Calculated properties

ordered K0.5Na0.5ZnF3 (No. 225), under an applied pressure of 12 GPa / PET-OMAD-S (machine-learned potential) / volume 11.6 Å³ per atom
W2MoCrN4 (No. 156), +2% (10-10) biaxial strain, out-of-plane dimension fixed / SevenNet-0 (machine-learned potential) / energy relative to the unstrained cell 20.58 meV/atom / mean in-plane stress, positive in tension 15.80 GPa
Pb3Se2Te (No. 15) / DFT-HSE06 / theoretical band gap 0.96 eV
HfTi2W3N6 (No. 156), +2% (0001) biaxial strain, out-of-plane dimension fixed / DFT-r2SCAN / mean distance to the nearest neighbour 2.201 Å / shortest distance from W to its first shell of neighbours 2.220 Å / longest distance from W to its first shell of neighbours 2.232 Å
GeBi2Te4 (No. 119) / PET-OMAD-S (machine-learned potential) / lowest optical phonon at the zone centre (negative if imaginary) -86.27 cm⁻¹
rutile TiO2, uniaxial strain ∥ [001]: +2% / GFN1-xTB (tight binding) (remark: without LO-TO splitting) / highest zone-center phonon 671 cm⁻¹; vs experiment: unstrained TiO2 (rutile, P42/mnm): highest zone-centre phonon = 826 cm⁻¹ (single crystal, B2g mode)
InBSb2 (No. 156) / DFT-PBEsol / density of states within about 0.4 eV of the Fermi level 0.399 states/eV per atom
Ni2Ag3Cu11 (No. 156) / PET-OMat-S (machine-learned potential) / shear modulus (Hill average) 44.18 GPa / Young's modulus (Hill average) 119.5 GPa / elastic constant C11 201.7 GPa / elastic constant C12 117.4 GPa / elastic constant C13 87.92 GPa / elastic constant C33 220.9 GPa
HfSnS4 (No. 156), (0001) in-plane biaxial strain of -2% / PBE0 / theoretical smallest direct gap 3.261 eV
NaAgF2 (No. 123) / BLYP / shear modulus (Hill average) 18.62 GPa / Young's modulus (Hill average) 50.03 GPa / elastic constant C11 71.88 GPa / elastic constant C12 47.38 GPa / elastic constant C13 39.19 GPa
GeWO5 (No. 38) / PET-OMat-S (machine-learned potential) / shear modulus (Hill average) 77.54 GPa / Young's modulus (Hill average) 201.3 GPa / Poisson's ratio (Hill average) 0.298 / longitudinal speed of sound in a polycrystal 6.631 km/s / transverse speed of sound in a polycrystal 3.555 km/s / elastic Debye temperature 502.6 K
Fe2CoNiB2 (No. 42), (001) in-plane biaxial strain of +2.25% / WC / magnetic moment 0.69 μB per atom
WS3 (No. 221), (001) in-plane biaxial strain of +4.5% / DFT-PBEsol (remark: doubtful) / lowest optical phonon at the zone centre (negative if imaginary) -128.7 cm⁻¹
AgCuSn2 (No. 156), in the unit cell of AgCuAl2 / DFT (LDA) / density of states within about 0.2 eV of the Fermi level 0.361 states/eV per atom / mean Fermi velocity 9.568 10⁵ m/s
ordered InTe0.25Se0.5S0.25 (No. 156) / DFT-HSE06 / theoretical band gap 1.04 eV
CuAu-ordered GaAs0.5Sb0.5 (No. 115), (001) in-plane biaxial strain of -1.2% / DFT (LDA) (remark: without LO-TO splitting) / highest zone-center phonon 250 cm⁻¹